Within LC-ωPBE-D3(BJ)/SMD//B3LYP-D4, the aqueous cleavage of the Sn-O bond of Sn(OH)3-OGa(OH)2(H2O) (a cluster model of an oxide of In, Ga, Zn or Sn, such as IGZO or ITO) by oxalic acid (explicit solvation by 3 further H2O, 1 mol dm⁻³ etchant, mechanism in which the metal first coordinates the new ligand) (remark: this method missed its lab check; no saddle was found, so a constrained structure stands in for it; includes the metal's uptake of water; the metal may hold too few waters; forms with a further bridge, which can be much lower, were left out) is found to have a ΔG(TS3, Sn–O cleavage) vs. separated reactants at 25 °C of -71.9 kJ mol⁻¹.
the reaction CH* → C* + H* on Si-terminated HfSi(210) (axes b < c < a) was studied in harmonic transition-state theory on rev-vdW-DF2 (remark: this method missed its lab check on barriers; the surface itself rearranges), where its log₁₀(k_−1/s⁻¹), reverse step, per site with θ = 1 for each reacting adsorbate, T = 300 °C equals 5.3.
Within HSE06 ΔSCF, an O atom (bonded to 1 W at 1.78 Å and 2 Zn at 2.07 to 2.30 Å; bonded to the added W; 5.3 Å into the amorphous InGaZnO4 from the interface) at W on Ga's site with added H (charge +4; 6.7 Å into the amorphous InGaZnO4 from the interface) in a stack of a-Al2O3 on a-InGaZnO4 (remark: atoms' shifts narrowly missed their lab check; one small model of the interface; includes a wider rearrangement of the stack) is found to have an E_B − ⟨E_B⟩ for O 1s (average taken inside the amorphous InGaZnO4 without the defect) of 1.39 eV.
Within r2SCAN + T-matrix and Boltzmann transport, Ge_As in AlAs (q = +1, 2S = 2, no scattering by free electrons or holes) (remark: this method missed its lab check on dopants that give free carriers; the defect's scattering is probably a little low; leaves out scattering by the defect's spin or reorientation; rough, as its electronic state depends on the k-points; sensitive to a small gap between the defect's levels) is found to have a lattice thermal conductivity κ_L (300 K, 1e17 defects/cm³) of 100 W/m-K, a lattice thermal conductivity (LTC) with 1 × 10^18 defects/cm^3 at T = 300 K of 96.7 W/m-K, a lattice thermal conductivity at 300 K for a defect concentration of 1 × 10¹⁹ cm⁻³ of 75.4 W/m-K, a phononic thermal conductivity at 300 K with 1 × 10²⁰ defects per cubic centimeter of 34.2 W/m-K and a lattice thermal conductivity (LTC) with 1 × 10^21 defects/cm^3 at T = 300 K of 11.7 W/m-K.
Within rev-vdW-DF2//r2SCAN+rVV10, the reaction Zr(NMe2)4 → Zr(NMe2)3* + NMe2* (dissociative adsorption) on clean anatase-TiO2(101) (simulation cell of area 1.16 nm²) (remark: not checked against measurements) is found to have an energy change on reactant adsorption (adsorbed minus separated) of -3.18 eV, a reaction energy ΔE_r with respect to the isolated reactants of -2.56 eV and a ΔE_rxn relative to the separated reactants, best site found of -3.20 eV.
the gas-phase ligand exchange Rh(Me-amd)(CO)2 + SiH3N(CH3)2 → Rh(N(CH3)2)(CO)2 + SiH3N(C(CH3)(NCH3))(CH3) (Me-amd: N,N'-dimethylacetamidinate) was studied in PW6B95-D3(BJ)//ωB97X-D3(BJ) (remark: not checked against measurements), where its H(TS) − ΣH(isolated starting reactants) at 298 K for step 1 of 2 on the singlet path equals 20.3 kJ mol⁻¹.
Within r2SCAN on an unrelaxed geometry taken from a crystal, gaseous Cr(C11H11)2 (C11H11 has SMILES Cc1ccc(C)[c-]2cccc12) (from the crystal with space group Cc, 4 formula units per primitive cell) is found to have an energy difference E(S = 2) minus E(S = 1) of 48 kJ mol⁻¹ and an energy difference E(S = 0) minus E(S = 1) of 106 kJ mol⁻¹.
Within RPBE on rescaled rev-vdW-DF2 geometries, Rh in place of one Si atom 0.6 Å below the Si-terminated hexagonal MoSi2(10-11) surface (remark: the same calculation in rev-vdW-DF2 missed its lab check on pure metals) is found to have an energy to replace one silicon atom with rhodium using the elemental solids as reservoirs of 0.50 eV and a segregation energy relative to the equivalent site 4.5 Å below the surface (negative if this site is favored) of -0.89 eV.
K_Zr in HfZrO4 in P2_1 (ordered phase of the alloy) was studied in DFT-r2SCAN, where its distance between K and its nearest neighbor O in the +1 charge state equals 2.35 angstrom, its Δr(K) from the lattice site, q = +1 equals 0.39 angstrom, its distance between K and its nearest neighbor O in the -2 charge state equals 2.30 angstrom and its Δr(K) from the lattice site, q = -2 equals 0.16 angstrom.
The Ge_Al-Ge_Al complex in AlN (charge -1, spin 1/2, about Cs symmetry, nucleus: Al with 4 N at 1.82 to 1.90 Å, 4.42 Å from the atom with the most spin, mean of 2 alike) was studied in r2SCAN on HSE06 geometries (remark: this charge is never the stable one), where its e²qQ/h of ²⁷Al equals -3.95 MHz and its ∫(ρ↑ − ρ↓) dV over the atom's Voronoi cell equals 0.001 electrons.
Within r2SCAN+rVV10, interstitial Au in ZnTe in F-43m (remark: this charge state isn't settled) is found to have a distance between Au and its nearest neighbor Zn in the 0 charge state of 2.61 angstrom and a distance between Au and its nearest neighbor Zn in the -1 charge state of 2.56 angstrom.
B on N's site next to N on B's site in h-BN in P63/mmc (at the measured lattice, charge 0, C1 but nearly Cs symmetry) was studied in DFT-PBEsol, where its smallest bond length r(B–N) at the defect centre (96-site cell, one-point Brillouin-zone sampling) equals 1.348 angstrom.
Within ωB97M-V//ωB97X-D3(BJ), the reactant complex of the gas-phase reaction Mo(CO)5 + Si(OH)3(Si(OH)3) → Mo(Si(OH)3)2(CO)5 (singlet; second reactant: a molecular model of an oxygen vacancy, which is an Si-Si bond; surface modeled: silica) (remark: not checked against measurements) is found to have a ΔH_298 with respect to the isolated reactants of -95.1 kJ mol⁻¹.
An O atom (bonded to 4 Zn at 1.94 to 2.00 Å) in amorphous In-Ga-Zn oxide (In:Ga:Zn = 1:3:6) (defect-free, quenched sample 5) was studied in r2SCAN with semicore states (remark: such values missed their lab check; a learned potential made the glass), where its C_Q (e²qQ/h) of ¹⁷O equals 1.60 MHz.
Within rev-vdW-DF2, surface-bound CH3O on the mixed Si/Ti-terminated (0001) plane of Ti5Si3 (A = 1.44 nm²) is found to have a Φ at 6.9 adsorbates per nm² of 3.33 eV, a Φ at 8.3 adsorbates per nm² of 3.37 eV, a Φ at 9.0 adsorbates per nm² of 3.06 eV and a mean net charge per adsorbate from Bader analysis, coverage 9.0 per nm² of -0.62 e.
Interstitial Ir in 4H-SiC in P63mc (4H polytype, charge +2, spin 1/2, about Cs symmetry, nucleus: Si with 4 C at 1.86 to 1.88 Å, 4.03 Å from the atom with the most spin) was studied in DFT-HSE06 (remark: this charge is never the stable one; sensitive to the k-mesh; the isotropic part lacks core polarization), where its ²⁹Si HFC A_xx (principal value of smallest magnitude) equals -64.4 MHz, its intermediate-magnitude principal value of the ²⁹Si hyperfine tensor equals -64.9 MHz and its largest-magnitude principal component of A(²⁹Si) equals -88.5 MHz.
the reaction AlH2(EtCp)* → AlH2* + (EtCp)* on Al-terminated NiAl(100) was studied in harmonic transition-state theory on rev-vdW-DF2 (remark: this method missed its lab check on barriers; an adsorbate's ring lies on the surface, and has nearly left its metal; the barrier may be far too high, as the top wasn't joined to the reactant; no saddle, as the path falls straight to the products), where its decadic logarithm of the forward rate coefficient in s⁻¹ at 200 °C equals 10.6, its decadic logarithm of the forward rate coefficient in s⁻¹ at 300 °C equals 11.2 and its decadic logarithm of the forward rate coefficient in s⁻¹ at 400 °C equals 11.7.
Within r2SCAN ΔSCF, vanadium (V, which isn't a vacancy) on Ti's site in tetragonal SrTiO3 in I4/mcm (charge +1, atom: Ti with 6 O at 1.85 to 2.15 Å, 3.9 Å from the defect) (remark: such values missed their lab check, which had only other elements) is found to have a Ti 2p core-level shift relative to the perfect crystal of -0.03 eV, an initial-state term of ΔE_B(Ti 2p) (defective minus perfect crystal) of -0.08 eV and a final-state contribution to the Ti 2p core-level shift relative to the perfect crystal of 0.05 eV.
the reaction SiHCl3* → SiHCl2* + Cl* on Si-terminated CoSi2(111) precovered with 3.4 (EtCp) per nm² (A = 1.49 nm²) was studied in harmonic transition-state theory on RPBE//rev-vdW-DF2 (remark: the layer rearranges into a lower form than its reference; the layer has a lower arrangement that the search missed; the barrier may be too high, as the path starts above the reactants' lowest state; the barrier may be too low, as DFT didn't follow the whole path), where its log₁₀(k_−1/s⁻¹), reverse step, per site with θ = 1 for each reacting adsorbate, T = 300 °C equals 7.1.
Within LAK on r2SCAN geometries, an O atom (neighbours Ga at 1.87 Å (which has 4 O), Ga at 2.02 Å (5 O), In at 2.27 Å (6 O); 5.47 Å from the defect) at an O vacancy holding one H (charge 0; as H on metal; the missing O was bonded to 2 In, 1 Ga and 1 Zn; nearest metals Ga at 1.8 Å, Zn at 2.0 Å, In at 2.3 Å, In at 3.6 Å and In at 3.7 Å) in amorphous InGaZnO4 cooled from the melt at 270 K/ps (remark: not checked against measurements; a learned potential made the glass; this form is never the stable one in HSE06) is found to have a one-third of the trace of the ¹⁷O hyperfine tensor of -83.0 MHz, a smallest-magnitude principal value of the ¹⁷O hyperfine tensor of -73.0 MHz, a ¹⁷O hyperfine principal value (intermediate in magnitude) of -74.0 MHz and a largest-magnitude principal value of the ¹⁷O hyperfine tensor of -103 MHz.
Within transition-state theory with Eckart tunneling on r2SCAN-D4//ωB97X-D3(BJ), the gas-phase ligand exchange Si(CH3)3(N(CH3)2) + GeH4 → SiH(CH3)3 + GeH3N(CH3)2 (remark: not checked against measurements) is found to have a common logarithm of the high-pressure limiting rate coefficient in cm³ molecule⁻¹ s⁻¹ at 100 °C of -37.9, a common logarithm of the high-pressure limiting rate coefficient in cm³ molecule⁻¹ s⁻¹ at 200 °C of -33.0, a common logarithm of the high-pressure limiting rate coefficient in cm³ molecule⁻¹ s⁻¹ at 300 °C of -29.8 and a common logarithm of the high-pressure limiting rate coefficient in cm³ molecule⁻¹ s⁻¹ at 400 °C of -27.5.
Pt_Zn in MgZnSe2 in P-4m2 (ordered phase of the alloy) was studied in DFT-HSE06, where its full width at half maximum of the emission band at 300 K for hole capture at charge -1 equals 0.52 eV.
an adsorbed Au5 cluster on the basal plane of monolayer 1T-SnS2 (lowest-energy structure found, unreacted with the surface) was studied in DFT-PBEsol (remark: the same calculation in r2SCAN+rVV10 missed its lab check), where its formation energy per atom with respect to bulk metal equals 1.14 eV, its cohesive energy per atom of the adsorbed cluster, including its bonding to the surface, vs. free atoms (positive = bound) equals 2.60 eV and its fragmentation energy into adsorbed clusters of 3 and 2 atoms equals 1.24 eV.
A C atom (bonded to 3 H and Pt; one of 2 alike) of intact adsorbed Pt(MeCp)Me3 on clean monoclinic HfO2(-111) surface (adsorbed at an areal density of 0.76/nm²) was studied in PBEsol ΔSCF on r2SCAN+rVV10 geometries (remark: its lab check passed, but had no case like this), where its E_B(C 1s) (adsorbate-free surface E_vac = 0, calibrated to one experimental line) equals 289.34 eV.
Within DFT-PBEsol, interfacial W at coincident Rh(111)/TiN(001) (one solute per 1.00 nm² of interface, lattice-matched at 16:11 surface cells with a 4.3° twist, mismatch strain of 2.4% and -0.8% taken up by TiN) (remark: not checked against measurements; an idealized interface, with no sites tried inside the TiN) is found to have a segregation energy at the most stable site, relative to a substitutional site in bulk Rh (negative = favorable segregation) of -0.18 eV.
A surface O atom (bonded to H and Ta, and to Al of the adsorbate; 1.0 Å below the adsorbate-free surface's top heavy atom) beside the adsorbed product of the step O-AlMe(OiPr)* + H2O → O-Al(OH)(OiPr)* + CH4 (earlier: AlMe2(OiPr) monomer binds at O-H and loses Me as CH4) on amorphous Ta2O5 with 4.7 OH per nm² (coverage 0.79 per nm²) was studied in r2SCAN on r2SCAN+rVV10 geometries (remark: one small patch, and a learned potential made the glass; the surface is metastable, as it has a lower form; the product may have lower forms), where its ground-state Bader charge of O equals -1.44 e and its Bader charge on core-ionised O, counting the hole's positive charge equals -1.01 e.
The reaction AsH3(g) → AsH2* + H* (dissociative adsorption; AsH2 goes to the Al atom and H to the As atom) at two bonded surface atoms (bare Al and bare As) on unpassivated clean GaAs(110) surface (surface supercell of 1.35 nm²) was studied in transition-state theory on ωB97M-V//r2SCAN+rVV10 (remark: r2SCAN+rVV10 missed its lab check on barriers; a higher saddle may lie on the way), where its log10 of the reaction rate per free site in s⁻¹ from the gas at 1 Torr and 400 °C equals -2.0, its log10 of the reaction rate per free site in s⁻¹ from the gas at 1 Torr and 550 °C equals -1.0, its log10 of the reaction rate per free site in s⁻¹ from the gas at 1 Torr and 700 °C equals -0.4, its log10[k(400 °C)/s⁻¹], starting from the adsorbed state equals 2.7, its log10[k(550 °C)/s⁻¹], starting from the adsorbed state equals 4.5 and its log10[k(700 °C)/s⁻¹], starting from the adsorbed state equals 5.8.
Within rev-vdW-DF2//r2SCAN+rVV10, the removal of one surface atom as TaCl5(g) on initially bare cubic TaN(100) with 5.2 N per nm² removed and 3 Cl put in place of each (cell area 0.77 nm²) (remark: not checked against measurements; a rebuilt layer, which a real surface needn't reach; an upper bound; r2SCAN+rVV10's magnetism here may be an artefact; the slab may be too thin; the starting surface has a lower form) is found to have an energy cost of removal at the easiest site found, with any ligands abstracted from the surface of 8.33 eV.
HfS2 (P-3m1) with Ta on 2.08% of the Hf sites (3.1×10²⁰ cm⁻³) (bulk layered crystal, periodic array of neutral dopants, at the undoped r2SCAN+rVV10 lattice, no spin-orbit coupling) was studied in TASK on r2SCAN+rVV10 geometries (remark: not checked against measurements), where its computed mean energy of the majority-spin in-gap impurity band above the valence band maximum equals 1.47 eV, its computed minimum energy E_min of the impurity-derived majority-spin gap states (vs. VBM) equals 1.38 eV, its computed top of the spin-up (majority) in-gap impurity band, referenced to the valence band top equals 1.53 eV, its electron filling of the in-gap majority-spin dopant band equals 100 %, its percentage tantalum character of the dopant-induced in-gap band in the majority spin channel equals 52 % and its percentage of the dopant-induced majority-spin band in the gap residing on the atoms next to tantalum equals 14 %.
The H_i-Si_Ga complex in GaP (charge +1, spin 1/2, about C3v symmetry, nucleus: Ga with 4 P at 2.34 to 2.37 Å, 6.49 Å from the atom with the most spin, mean of 3 alike) was studied in DD-PBE0 on HSE06 geometries (remark: this charge is never the stable one; the isotropic part lacks core polarization), where its ⁶⁹Ga isotropic hyperfine coupling equals 50.2 MHz and its b(⁶⁹Ga) (axial hf term, A∥ = a + 2b) equals 3.07 MHz.
Within DFT-HSE06, the H_i-N_As complex in GaAs (M_tot = 1 μ_B at q = 0, M_tot = 0 μ_B at q = -1, metastable state at q = -1) (remark: such values missed their lab check) is found to have a full width at half maximum of the emission band at 0 K for hole capture at charge -1 of 0.18 eV.
Within r2SCAN with HSE06 band edges, Ru_i in zircon (ZrSiO4) (under the most favourable growth conditions for the dopant, Δμ_Ru = 0 eV relative to the elemental phase) (remark: a lower state may be missing; an unsure finite-size correction; not checked against measurements) is found to have a formation energy (charge +5, Fermi level at VBM) of -4.39 eV, a formation energy (charge +4, Fermi level at VBM) of -4.02 eV and a formation energy (charge +3, Fermi level at VBM) of -3.44 eV.